Compound & Symmetry & System & Functional & Remark & Result \\
\hline
H$_2$ adsorbed on Ru(10-15) precovered with trimethylenemethane at 3.0 per nm² & - & 1.35 nm² cell, tmm: trimethylenemethane & r2SCAN+rVV10//rev-vdW-DF2 & the same calculation in rev-vdW-DF2 missed its lab check on clean surfaces; the search may have missed a lower arrangement of the layer & binding energy to the surface (negative if bound) -0.44 eV \\
wurtzite aluminum nitride & P6$_3$mc & Al-site Zr neighboring N-site O, lowest-energy configuration for each charge state & DD-r2SCAN & not checked against measurements & lowest diagonal component of the elastic dipole tensor in its principal axes, for charge state -1 and a Fermi level at the valence band edge (positive if it swells the crystal) 10.0 eV; P$_2$ (principal elastic dipole components ordered P$_1$ ≤ P$_2$ ≤ P$_3$, positive = expansive), q = -1, E$_F$ = E$_{VBM}$ 22.9 eV; largest principal value of the elastic dipole tensor in charge state -1 with the Fermi level at the VBM (positive for lattice expansion) 24.4 eV \\